Calculated properties

Q: What does a constant relaxation time in PBEsol with spin-orbit coupling give for cubic Li2TbGa (Fm-3m) (temperature: 300, doping: 20)?
A: The n-type Seebeck coefficient S (CRTA, n = 10²⁰ cm⁻³, T = 300 K) is -13 uV/K and the CRTA Seebeck coefficient α at a p-type carrier density of 10²⁰ cm⁻³ and 300 K is -13 uV/K.

Q: What does a constant relaxation time in r2SCAN with spin-orbit coupling give for rhombohedral NaBiSe2 (R-3m) (temperature: 300, doping: 20)?
A: The n-type Seebeck coefficient S (CRTA, n = 10²⁰ cm⁻³, T = 300 K) is -60 uV/K and the CRTA Seebeck coefficient α at a p-type carrier density of 10²⁰ cm⁻³ and 300 K is 329 uV/K.